- a-InGaZnO (In:Ga:Zn = 3:2:1), In atom (bonded to 6 O; 3.84 Å from the defect) at an O vacancy holding one H (charge -1; as H on metal; the missing O was bonded to 2 In and 1 Ga; nearest metals Ga at 1.7 Å, In at 1.8 Å, In at 2.2 Å, Ga at 3.1 Å and Ga at 3.4 Å): LAK on r²SCAN geometries (remark: such values missed their lab check, which had only other elements; a learned potential made the glass; it may ionize in a larger cell; metals trap two of the electrons, and in HSE06 such forms are almost never as stable as charge +1) ¹¹⁵In nuclear quadrupole coupling constant (C_Q) -130 MHz
- a-InGaZnO (In:Ga:Zn = 3:1:1), In atom (bonded to 4 O; 3.18 Å from the defect) at interstitial H (charge +1; as a hydroxyl; nearest metals In at 2.6 Å, Ga at 2.7 Å, In at 2.7 Å, In at 2.9 Å and In at 3.0 Å): HSE06 on r²SCAN geometries (remark: such values missed their lab check, which had only other elements; a learned potential made the glass; the sign means little, as η is near 1) ¹¹⁵In nuclear quadrupole coupling constant (C_Q) -313 MHz
- a-InGaZnO (In:Ga:Zn = 2:3:1), In atom (bonded to 5 O at 2.07 to 2.19 Å), defect-free, melt-quenched sample 8: HSE06 on r²SCAN geometries (remark: such values missed their lab check, which had only other elements; a learned potential made the glass) ¹¹⁵In nuclear quadrupole coupling constant (C_Q) 194 MHz
- non-crystalline In-Zn oxide of metal composition In:Zn = 2:1, In atom (bonded to 6 O at 2.15 to 2.30 Å), defect-free, melt-quenched sample 5: r2SCAN (remark: such values missed their lab check, which had only other elements; a learned potential made the glass) ¹¹⁵In nuclear quadrupole coupling constant (C_Q) 90 MHz, EFG asymmetry parameter η 0.85
- amorphous In-Zn oxide (In:Zn = 5:1), In atom (bonded to 6 O at 2.10 to 2.44 Å), defect-free, quenched sample 7: HSE06 on r²SCAN geometries (remark: such values missed their lab check, which had only other elements; a learned potential made the glass) ¹¹⁵In nuclear quadrupole coupling constant (C_Q) -248 MHz